Computed values

formula & case & theory & remark & result \\
\hline
Si-monolayer-covered Ge(001)-(2×1), H-terminated except at the reaction site & reaction Cl* + H* → HCl(g) (recombinative desorption) at neighbouring atoms of two dimers in one row (Si-Cl and Si-H), surface supercell of 2.56 nm² & rev-vdW-DF2//r2SCAN+rVV10 & r2SCAN+rVV10 missed its lab check on barriers; a state with two lone dangling bonds may have a lower, spin-polarized form; the saddle may be that of another motion & energy barrier 2.63 eV; ΔE‡_rev (adsorbed products) 0.00 eV; E$_{a}$,overall incl. desorption (largest energy increase from any state to a later one) 3.04 eV \\
aqueous conversion of [Ca(C2H4O7P2)(H2O)4]²⁻ (distorted pentagonal bipyramidal, singlet, ligand bound by 3 phosphoryl O, protonated at alcohol O) to [Ca(C2H4O7P2)(H2O)5]²⁻ (pentagonal bipyramidal, singlet, ligand bound by 2 phosphoryl O, protonated at alcohol O) & balanced by liquid water; ligand, in any protonation state: 1-hydroxyethane-1,1-diphosphonate & LC-ωPBE-D3(BJ)/SMD//B3LYP-D4 with no outer waters & not checked against measurements & Gibbs energy change under standard-state conditions at 25 °C 6.4 kJ mol⁻¹ \\
monoclinic (P21/c) ZrO2 with Ti on 6.25% of the cation sites & clamped to the polar phase's (001) plane at +2% biaxial strain, in its own lowest orientation, one quasi-random Zr30Ti2O64 cell & r2SCAN+rVV10 & - & CN_eff(Ti) 5.3; average bond length of Ti 1.989 Å; CN_eff(Zr) 6.7; average bond length of Zr 2.137 Å; CN_eff(O) 3.4; average bond length of O 2.130 Å \\
a-InGaZnO (In:Ga:Zn = 3:1:2) & Zn atom (bonded to 4 O; 3.67 Å from the defect) at an O vacancy (charge +2; the missing O was bonded to 2 In and 2 Zn; nearest metals Zn at 1.9 Å, In at 2.2 Å, In at 2.3 Å, Zn at 2.5 Å and In at 3.6 Å) & DFT (r2SCAN) & such values missed their lab check; a learned potential made the glass & nuclear quadrupole coupling constant C_Q of ⁶⁷Zn -14.1 MHz; quadrupolar asymmetry 0.45 \\